- Li₃Ti₅N₈ in #166: r2SCAN net spin moment 0.00 Bohr magnetons per atom
- Ti₄NbN₅ in #12: r2SCAN crystallographic density D_x 6.04 g/cc, energy relative to the most stable decomposition products 42 meV per atom, E_coh 6.69 eV per atom, DOS at the Fermi level 0.41 per eV per atom
- Sc₃ON(101̄4) in #148: r2SCAN work function 2.94 eV
- Ga2SiAs in P-4m2: r2SCAN E_f -0.06 eV per atom
- HgGaAlSiAs₄ in #113: HSE06 net spin moment 0.00 Bohr magnetons per atom
- MgZr₂N₃ in #164: r2SCAN+rVV10 volume 11.6 Å³/atom
- Cu₃Au₃Ta₂Te₈ in #160, temperature: 900, bands: hse06, carriers: electrons, doping: 19: AMSET without the carriers' screening of phonons (r2SCAN's bands fitted to HSE06's, with spin-orbit coupling) AMSET electron drift mobility at T = 900 K 10 cm2/V·s, electron drift mobility along the second-best axis at T = 900 K from AMSET 9 cm2/V·s, fraction of electron scattering due to polar phonons in the pure crystal at 900 K 81 %, polar optical phonon scattering rate of electrons in the pure crystal at 900 K 62.5 per ps, μ_e (n = 10¹⁹ cm⁻³, 900 K, AMSET) 6 cm2/V·s, electrical conductivity σ calculated with AMSET for 10¹⁹ cm⁻³ electron doping at 900 K 10 S/cm
- YMg₃N₃ in #194, gap: G0W0, wavelength: 193, period: 100, width: 30, height: 150: r2SCAN with the gap of G₀W₀@r2SCAN, with independent particles real part of the film's complex refractive index at 193 nm 2.44, k (film, λ = 193 nm) 0.98
- CuAl₂ in #64: r2SCAN+rVV10 computed E_g 0.00 eV; vs experimental value: CuAl2 (CuAl2 type, I4/mcm): band gap = 0 eV (a metal, no gap)
- LuPt₂Ga₂(112̄0) in #164: r2SCAN γ_surf 1.19 J/m²
- Li₂HfWN₄ in #7: r2SCAN hydrostatic piezoelectric coefficient d_h 9.7 pC/N, maximum shear-mode piezoelectric charge coefficient 28.6 pC/N, k²_max (thickness-shear mode) 18.4 %
- HgZn₂Al₂ in #71: r2SCAN+rVV10 net spin moment 0.00 Bohr magnetons per atom